First-principles data

We ran r2SCAN with semicore states on a Ga atom (bonded to 5 O at 1.90 to 2.03 Å) in amorphous ternary oxide containing indium and gallium in a mole ratio of 1 to 2 (defect-free, quenched sample 5) (remark: such values missed their lab check; a learned potential made the glass; the sign means little, as η is near 1) and found that its quadrupole coupling C_Q of ⁷¹Ga is 17.1 MHz. When a Zn atom (with a share of the trapped electrons; neighbours O at 1.91, 2.03, 2.18 and 2.34 Å; nearest metal Zn at 2.44 Å; 2.59 Å from the defect) at interstitial H (charge -1; as a hydroxyl; nearest metals Zn at 2.6 Å, In at 2.6 Å, In at 2.9 Å, In at 2.9 Å and In at 3.0 Å) in amorphous In-Ga-Zn oxide (In:Ga:Zn = 2:1:2) is calculated with LAK ΔSCF on r2SCAN geometries (remark: not checked against measurements; a learned potential made the glass; it may ionize in a larger cell; metals trap two of the electrons, and in HSE06 such forms are almost never as stable as charge +1; without the cell's charged background, about 0.2 eV higher per unit of positive charge), the core-level Zn 2p binding-energy shift (relative to its element's mean in the defect-free film) is -0.78 eV. We ran HSE06 ΔSCF on r2SCAN geometries on a Ga atom (with a share of the trapped electrons; neighbours O at 1.96, 2.00, 2.02 and 2.02 Å; nearest metal In at 2.77 Å; 1.91 Å from the defect) at an O vacancy holding one H (charge -1; as H on metal; the missing O was bonded to 1 In and 2 Ga; nearest metals In at 1.7 Å, Ga at 1.9 Å, Ga at 2.4 Å, In at 3.2 Å and Ga at 3.4 Å) in amorphous In-Ga oxide (In:Ga = 2:1) (remark: not checked against measurements; a learned potential made the glass; it may ionize in a larger cell; metals trap two of the electrons, and in HSE06 such forms are almost never as stable as charge +1; without the cell's charged background, about 0.2 eV higher per unit of positive charge) and found that its core-level Ga 2p binding-energy shift (relative to its element's mean in the defect-free film) is -0.86 eV. When the nearest metal to an H on metal at interstitial H (charge -1) in low-density amorphous structure of InGaZnO₄ at 5.53 grams per cubic centimetre is calculated with HSE06 ΔSCF on r2SCAN geometries (remark: not checked against measurements; a learned potential made the glass; most sites include a lasting rearrangement of the glass; most sites probably have a lower form), the scatter (1σ) of the core-level Ga 2p binding-energy shift (over 8 sites where that is Ga) is 0.21 eV. When the band of the antisymmetric C-H stretch of CH3 bonded to Al (2 modes per cell) at the reacting site after the step AlMe3 → AlMe2* + Me* on bare Mo(110) (1.1 nm² cell) is calculated with r2SCAN+rVV10 (remark: the product may have lower forms), the mean length of the stretching bonds is 1.095 Å and the Cartesian force constant between the bond's two atoms (along the bond) is 30.0 eV/Å². When the removal of one surface atom as SiF2(g) on initially unpassivated silicon (111), 2×2 adatom model with rest atoms, after adsorbing 10.4 fluorine atoms per nm² (1.53 nm² cell) is calculated with r2SCAN+rVV10 (remark: not checked against measurements; a rebuilt layer, which a real surface needn't reach; an upper bound), the removal energy (at the easiest site found, with any ligands taken from the surface) is 2.39 eV. We ran r²SCAN on a substitutional carbon impurity at the oxygen site paired with hydrogen in an interstitial position in ordered Hf₀.₅Zr₀.₅O₂ in Pc (on the O site with 2 Hf + 2 Zr neighbours at a mean 2.19 Å, net spin 1 μB at charge -2 and 0 μB at charge -3, in a metastable form at charge -2) (remark: one charge is never the lowest (negative U); the host also self-traps holes; such barriers missed their lab check, and real ones can be far lower) and found that its Marcus capture barrier (hole capture at charge -3) is 0.50 eV. We ran HSE06 ΔSCF on r2SCAN+rVV10 geometries on a surface O atom (bonded to 3 Hf, and to Ti of the adsorbate; 1.3 Å below the adsorbate-free surface's top heavy atom) beside intact adsorbed Ti(OMe)4 on hydroxylated (1̄11) face of monoclinic-phase HfO₂ bearing 2.3 terminal and 2.3 bridging OH groups per square nanometer (coverage 0.76 per nm²) (remark: its lab check passed, but had no case like this; a bond of the surface opens) and found that its core-level O 1s binding energy (from the vacuum level of the adsorbate-free surface, calibrated to one measured line) is 535.76 eV and its core-level O 1s binding-energy shift (relative to the substrate's own line) is 0.56 eV. We ran r2SCAN+rVV10 on one H2 molecule in La₂Si₂O₇ (amorphous) (at one cell's lowest site, centred 2.55 Å from the nearest atom of the undisturbed glass, closest contact H to O 2.25 Å, at rest) (remark: a learned potential made the glass) and found that its Bader charge of the molecule is 0.00 e, its bond length in the molecule is 0.750 Å, its largest displacement of an atom of the glass is 0.11 Å and its strain energy of the glass is 0.03 eV. We ran PBEsol ΔSCF on r2SCAN+rVV10 geometries on an N atom (in C8H24HfN4; bonded to 2 C and Hf; one of 3 alike) of reacted Hf(NMe2)4 (turned into C8H24ClHfN4 (with Cl from the slab, on Ge)) on chlorine-passivated Ge(100)-2×1 surface with a single Cl on every dimer atom (coverage 0.78 per nm²) (remark: its lab check passed, but had no case like this; other products may be lower) and found that its core-level N 1s binding energy (from the vacuum level of the adsorbate-free surface, calibrated to one measured line) is 402.93 eV. When the Mg knock-on in MgO in Fm3̄m (bonded to 6 O, 184-atom cell at 0 K, kicked along [-1 0.09 0.76], 37° from pointing at a bonded neighbour, on a line that passes 0.5 Å from the Mg atom 2.9 Å ahead, one trajectory after a recoil of 74 eV) is calculated with PBEsol on r2SCAN geometries (remark: not checked against measurements), the potential energy over the perfect crystal's (at the trajectory's highest frame) is 42.72 eV. We ran rev-vdW-DF2 on the fragmentation of surface-bound SiH₃N(CH₃)₂ into surface-bound N(CH₃)₂ and SiH₃ on silicon-terminated TaSi₂(101̄2) with 11.8 predeposited silicon atoms per square nanometer (1.53 nm² cell) (remark: this method missed its lab check on clean surfaces' barriers; it binds differently on the clean surface) and found that its energy of the transition state less that on the clean surface, both relative to the gas is 0.80 eV. When the reaction CH3OH* → CH2OH* + H* on Si/Ti-terminated Ti5Si3(0001) is calculated with harmonic transition-state theory on optB88-vdW//rev-vdW-DF2 (remark: the same calculation in rev-vdW-DF2 missed its lab check on barriers; the program warned about an electronic state), the log10 of the forward rate constant in s⁻¹ (200 °C) is 5.7, the log10 of the forward rate constant in s⁻¹ (300 °C) is 6.8, the log10 of the forward rate constant in s⁻¹ (400 °C) is 7.6, the log10 of the backward rate constant in s⁻¹ (300 °C, per site at unit coverages) is -7.5 and the log10 of the reaction probability per collision from the gas (300 °C) is -0.4. We ran r²SCAN on helium trapped by the osmium vacancy in OsAl in Pm3̄m (remark: not checked against measurements) and found that its log10 of the vacancies per host atom needed to trap half of the He (100 °C) is -46.0, its log10 of the vacancies per host atom needed to trap half of the He (400 °C) is -25.4 and its log10 of the vacancies per host atom needed to trap half of the He (800 °C) is -15.9. When the amorphous Al₂O₃/bixbyite In₂O₃(001) interface with one nearby Al atom replaced by In (1.7 Å into the amorphous Al2O3 from interface 1, at a site bonded to 4 O) is calculated with TASK (remark: one site in one model; shallow levels aren't counted), the stable charge across the gap of bixbyite In2O3 is 0.00 e. When the reaction of H₂O₂ with Hf(OH)₂F–OHf(OH)₃ (model compound for HfO₂) in water that cleaves the Hf–O linkage but not the reagent's O–O bond (3 further explicit waters, etchant at 1 mol/L, a path on which the metal first binds the new group) is calculated with B3LYP-D4/C-PCM (remark: this method missed its lab check; the metal has fewer neighbors than in many solids, so may react far more easily than its film; the metal may hold too few waters; ωB97M-V's barriers on metals are below measured ones; forms with a further bridge, which can be much lower, were left out), the Gibbs energy rise at 25 °C (between the two points that set ωB97M-V's barrier) is 54.2 kJ/mol. We ran a collision-limit estimate on ωB97M(2)//PBE0-D3(BJ) on the gas-phase reaction Ge(C5Me5)2 → Ge(C5Me5) + C5Me5 (remark: not checked against measurements) and found that its log10 of an upper bound on the high-pressure rate constant in s⁻¹ (200 °C) is -9.1, its log10 of an upper bound on the high-pressure rate constant in s⁻¹ (300 °C) is -4.0 and its log10 of an upper bound on the high-pressure rate constant in s⁻¹ (400 °C) is -0.5. We ran HSE06 on a substitutional beryllium impurity at the gallium site paired with a substitutional beryllium impurity at the gallium site in monoclinic Ga₂O₃ (charge -1, spin 1/2, on the Ga site with 4 O at a mean 1.84 Å and the Ga site with 4 O at a mean 1.84 Å, about Cs symmetry, nucleus: Ga with 6 O at 1.92 to 2.21 Å, 4.41 Å from the atom with the most spin, mean of 2 alike) (remark: the isotropic part lacks core polarization) and found that its isotropic ⁶⁹Ga hyperfine coupling a is -1.72 MHz and its axial ⁶⁹Ga hyperfine coupling b (A∥ = a + 2b) is 0.52 MHz. We ran DD-r2SCAN on C on N's site next to a vacancy of O in Si2N2O in Cmc21 (in its lowest form at each charge) (remark: not checked against measurements) and found that its transition level above valence band (+1/0) is 2.65 eV, its pressure coefficient of the transition level's height above the valence band (+1/0) is -83 meV/GPa and its pressure coefficient of the transition level's depth below the conduction band (+1/0) is 146 meV/GPa. We ran HSE06 on Li on Ga's site next to interstitial Li in wurtzite GaN in P63mc (charge 0, spin 1/2, about Cs symmetry, nucleus: Ga with 4 N at 1.94 to 1.95 Å, 4.37 Å from the atom with the most spin, mean of 2 alike) and found that its quadrupole coupling eQVzz/h of ⁶⁹Ga is 4.06 MHz, its field-gradient asymmetry η is 0.32, its net spin on the atom (in its Voronoi cell) is 0.001 electrons and its net d spin on the atom (in its PAW sphere) is 0.001 electrons. When Al adatom at a close-packed Au(100) step is calculated with transition-state theory on RPBE with r2SCAN+rVV10's prefactor (remark: the same calculation in r2SCAN+rVV10 missed its lab check on barriers; a lower route may have been missed; a lower site may have been missed), the rate per path of hopping along the step's foot (25 °C) is 520 s⁻¹, the rate per path of hopping along the step's foot (100 °C) is 56000 s⁻¹, the rate per path of hopping along the step's foot (250 °C) is 1.2e+07 s⁻¹ and the rate per path of hopping along the step's foot (400 °C) is 2.3e+08 s⁻¹. We ran r2SCAN + T-matrix and Boltzmann transport on silicon in an interstitial position in cubic In₂O₃ (charge +4, no free-carrier scattering) (remark: this method missed its lab check on dopants that give free carriers; the defect's scattering is probably a little low) and found that its threshold defect concentration (lowering the lattice thermal conductivity at 300 K by 10%) is 1.3e+19 cm⁻³ and its threshold defect concentration (lowering the lattice thermal conductivity at 300 K by 50%) is 2.3e+20 cm⁻³. We ran transition-state theory with Eckart tunneling on ωB97M-V//ωB97X-D3(BJ) on the gas-phase proton-transfer reaction Sn(CH₃O)₂(CH₃)₂ + CH₃OH → Sn(CH₃O)₃(CH₃) + CH₄ (remark: this method missed its lab check on rates) and found that its log10 of the rate constant in cm³ molecule⁻¹ s⁻¹ (100 °C, high-pressure limit) is -31.5, its log10 of the rate constant in cm³ molecule⁻¹ s⁻¹ (200 °C, high-pressure limit) is -28.1, its log10 of the rate constant in cm³ molecule⁻¹ s⁻¹ (300 °C, high-pressure limit) is -25.7 and its log10 of the rate constant in cm³ molecule⁻¹ s⁻¹ (400 °C, high-pressure limit) is -24.0. When S at the coincidence interface of Ir(111) with N-terminated WC-type TaN(0001) (one solute atom per 1.02 nm², matched at 16:13 surface cells, rotated by 13.9°, TaN strained by 2.7% and 2.7%) is calculated with RPBE (remark: not checked against measurements; an idealized interface, with no sites tried inside the TaN), the segregation energy from a substitutional site in bulk Ir (negative if bound) (most stable site) is -2.28 eV. When the reaction AlCl3* → AlCl2* + Cl* on Al/Sc-terminated Al3Sc(111) precovered with 16.4 Al per nm² (1.16 nm² cell) is calculated with harmonic transition-state theory on rev-vdW-DF2 (remark: this method missed its lab check on clean surfaces' barriers; the surface itself rearranges; may be too fast, as any rise to the separated fragments isn't counted; further bonds break past the saddle), the log10 of the reaction probability per collision from the gas (300 °C) is 0.0. We ran r2SCAN with HSE06 band edges on Zr on Al's site in Ga3AlP4 in P-43m (an ordered alloy) (remark: this method missed its lab check) and found that its highest stable charge is 1 e and its lowest stable charge is -1 e. We ran RPBE on r2SCAN+rVV10 geometries on a shorted capacitor of polar (Pca21) ZrO2 (001) between Mo(110) electrodes (8 cation planes thick, bcc Mo strained to fit the film, abrupt single-domain model, polarization counted from cubic fluorite, with 1/2 O removed and 1/2 F added for each outermost cation at its top interface, polarized away from the top interface) (remark: not checked against measurements) and found that its shift of the top interface's electron barrier from the stoichiometric interface's is -0.01 eV. When C on Si's site with added H near the interface of nitrided SiO2 on the polar faces of 4H-SiC (0.7 Å into the 4H-SiC from interface 1, the Si face, (0001), of 4H-SiC against nitrided SiO2) is calculated with HSE06 (remark: one site in one model; the passivant doesn't stay bonded at the defect; not checked against measurements), the binding energy (positive if bound) relative to interstitial H 4.9 Å into the 4H-SiC (Fermi level at the VBM of 4H-SiC) is 2.42 eV and the binding energy (positive if bound) relative to interstitial H 4.9 Å into the 4H-SiC (Fermi level at mid-gap of 4H-SiC) is 2.82 eV. We ran LC-ωPBE-D3(BJ)/SMD//B3LYP-D4 with no outer waters on the aqueous conversion of [Cd(CH2N5)2(H2O)4] (distorted octahedral, singlet, ligand bound by 2 ring N) to [Cd(CH2N5)2(H2O)2] (tetrahedral, singlet, ligand bound by 2 ring N) (balanced by liquid water; ligand, in any protonation state: 5-aminotetrazolate) (remark: not checked against measurements) and found that its standard Gibbs energy change at 25 °C is 0.9 kJ/mol. We ran rev-vdW-DF2 on a bilayer of GaSe-type In2SeTe (Te-In-In-Se from the bottom) on GaSe-type In2SeTe (Se-In-In-Te from the bottom) in AbbA AbbA stacking (sites lettered from the bottom, anions in capitals) (remark: not checked against measurements; sensitive to the choice of valence shells) and found that its energy relative to AbbA BccB stacking is 97.47 meV per unit cell and its interlayer spacing between the facing atomic planes is 4.101 Å. We ran PBEsol with a finer k-mesh on r2SCAN+rVV10 geometries on a shorted capacitor of polar (Pca21) Hf0.5Zr0.5O2 (001) between W(110) electrodes (8 cation planes thick, ordered alloy, bcc W strained to fit the film, abrupt single-domain model, polarization counted from cubic fluorite, with Pt in place of the metal of the electrode's first plane at its top interface, at the bottom electrode) (remark: the same calculation in r2SCAN+rVV10 missed its lab check; an electrode reconstructed; includes any change in the interface's bonding) and found that its change in the electron barrier on polarization switching (pointing away from the electrode minus toward it) is -0.30 eV. When a substitutional ruthenium impurity at the magnesium site in ordered Mg₀.₅Zn₀.₅O in Pmc2₁ (an ordered alloy) is calculated with r2SCAN with HSE06 band edges (remark: less sure for a partly filled d or f shell; an unsure finite-size correction; the host's gap may be too narrow), the transition level above valence band (+3/+2) is 0.48 eV and the transition level below conduction band (+3/+2) is 3.38 eV.